DFT results

BEEF-vdW gives the (1 1 0) facet of ordered SnAs0.8P0.2 (No. 139) (slab thickness = 11.3 Å) (remark: doubtful: it includes the strain energy of another functional's geometry) a surface energy σ of 0.31 J/m^2.
DFT (PBEsol) gives Sn2SiGe2 (P1) (remark: doubtful: the average over energy may be far from the value at the Fermi level itself, and can even change the other way) a density of electronic states g(E) within roughly 0.4 eV on either side of the Fermi level of 0.103 states/eV per atom.
PBEsol+SOC gives Cl6KNaPu (No. 8) a highest spin moment of any atom of 3.837 Bohr magnetons and a maximum magnitude of the site-projected orbital moment of 2.926 Bohr magnetons.
hybrid DFT (HSE06) predicts that Ca2OS5Ti2 (No. 42) has a V/N of 18.5 Å3/atom.
DFT (r2SCAN) predicts that the (11-20) facet of HgS2Zr (No. 166) (slab thickness = 3.6 Å) has an electron affinity χ of 4.67 eV.
hybrid DFT (HSE06) predicts that a P-on-In substitution in thortveitite-type indium germanate (No. 12) (site fraction 1/6) has a theoretical largest energy gap near the Fermi level of 2.794 eV and a theoretical HOMO-LUMO energy gap ΔEHL of 2.794 eV. In experiments on undoped In2Ge2O7 (C2/m), the band gap is 4.43 eV.
HSE12 gives the (1 0 0) facet of CS5Y5 (No. 12) (slab thickness = 11.5 Å) a density of electronic states g(E) within roughly 0.2 eV on either side of the Fermi level of 0.170 states/eV per atom.
hybrid DFT (HSE06) gives a Ge-on-Bi substitution in BiLaRb2Se4 (No. 10) (site fraction 1/4) a unit-cell edge length a of 7.538 Å, a lattice parameter b of 4.355 Å, a c of 8.368 Å, a mean distance between the dopant and its 6 nearest neighbours of 2.787 Å and a change in cell volume per atom of -1.524 %.
DFT (PBEsol) gives the (1 0 0) facet of strontium cobalt tungstate (No. 87) (slab thickness = 8.3 Å) (remark: not the ground state) a theoretical E_gap of 0.00 eV.
r²SCAN+D3(BJ)-ATM gives a Se-on-S substitution in AuRbS2Zn (No. 12) (site fraction 1/12) a substitutional energy of 0.30 eV.
DFT (r2SCAN) predicts that Hf4N7Ti3 (No. 160) has a unit-cell edge length a of 3.129 Å and a c of 53.21 Å.
hybrid DFT (HSE06) predicts that Hf4NiSi (No. 124) has a density of electronic states g(E) within roughly 0.4 eV on either side of the Fermi level of 0.677 states/eV per atom.